Simulation summary

Within MACE-MPA-0 (machine-learned potential), Pb$_{2}$HfTiO$_{6}$ (space group I4/m, tetragonal) is found to have a lowest zone-center optical phonon frequency (negative if imaginary) of -74.62 cm⁻¹.

In$_{2}$TlGaTe$_{4}$ (space group I222, orthorhombic) (-3.6% (100) biaxial strain) was studied in LDA, where its calculated band gap E$_{g}$ equals 0.00 eV.

Ru4Ir (space group Cm) (-1.5% uniaxial strain along [010]) was studied in PBEsol, where its largest Ir–ligand distance in the first coordination shell equals 2.727 Å and its mean ε$_{trans}$ equals 0.353 %.

Within PBE0@PBE, GaAlN$_{2}$ (space group R3m, rhombohedral) (uniaxial strain ε = -0.75% along [11$\bar{2}$0]) is found to have a calculated band gap E$_{g}$ of 4.66 eV.

Within MACE-MPA-0 (machine-learned potential), InGaSe$_{3}$ (space group P6$_{3}$/mmc, hexagonal) is found to have a mean atomic volume of 25.6 Å^3/atom.

Sc$_{2}$YGa$_{2}$N$_{5}$ (space group R3m, rhombohedral) was studied in WC, where its calculated direct gap E$_{g}$,dir equals 1.371 eV.

Within PBE, SrSc2HfO6 (space group R32) is found to have a calculated direct gap E$_{g}$,dir of 3.034 eV.

Within PBEsol, MgCuZn (space group Imma, orthorhombic) (-1.6% (001) biaxial strain) is found to have a unit-cell parameter a of 4.914 Å, a b of 4.959 Å, a c-axis lattice parameter of 7.107 Å, a crystal density of 5.877 g/cm^3, an avg. NN distance r$_{NN}$ of 2.611 Å and a shortest Mg–neighbor distance in the first coordination shell of 2.896 Å.

AlTaO$_{4}$ (space group P2/c, monoclinic) was studied in HSEsol, where its calculated direct gap E$_{g}$,dir equals 5.425 eV.

Within EAM (force field), B2 TiFe (+1.2% (001) biaxial strain) is found to have a strain energy of 1.597 meV atom⁻¹ and an avg. in-plane stress (+ = tension) of 1.540 GPa.

Within vdW-DF-C09, HfTiN (space group Cmmm, orthorhombic) is found to have a density of states N(E) averaged over approximately E$_{F}$ ± 0.2 eV of 0.450 states/eV per atom.

Sn$_{7}$Ge$_{2}$Si$_{7}$ (space group P3m1, trigonal) was studied in r2SCAN, where its mean atomic volume equals 26.5 Å^3/atom.